Computed values

* Pd6Ge2S in P31m, neutral vacancy on the palladium sublattice (V_{Pd}) (4-fold site), 27-atom supercell: r2SCAN+SOC density of states within about 0.4 eV of the Fermi energy 0.390 states/eV per atom
* Zr6RuTe2 in P31m: SOGGA density of states within about 0.4 eV of the Fermi energy 0.814 states/eV per atom
* TaSiC2 in P-4m2, neutral vacancy on the carbon sublattice (V_{C}) (next to 2 Si and 2 Ta), 32-atom supercell: HSE06 density of states within about 0.4 eV of the Fermi energy 0.250 states/eV per atom
* La2Pd4Zn3In in P-4m2: r2SCAN density of states within about 0.4 eV of the Fermi energy 0.580 states/eV per atom
* C15 TiCo2 in Fd-3m, lead atom occupying a cobalt lattice site (Pb_{Co}), 1 in every 16 substituted: r2SCAN+rVV10 (remark: doubtful: the cells may be in different spin or electronic states, so their differences needn't come from the stated change) density of states within about 0.4 eV of the Fermi energy 1.070 states/eV per atom
* ordered Zr2.5Ti0.5Zn2 in P4/mmm, neutral vacancy on the titanium sublattice (V_{Ti}), 40-atom supercell: vdW-DF3-opt1 density of states within about 0.4 eV of the Fermi energy 0.892 states/eV per atom
* RuPtNi2Al4 in P4mm, neutral vacancy on the ruthenium sublattice (V_{Ru}), 32-atom supercell: MS0 density of states within about 0.4 eV of the Fermi energy 0.389 states/eV per atom
* Nb2VCN2 in P3m1: r2SCAN density of states within about 0.4 eV of the Fermi energy 0.415 states/eV per atom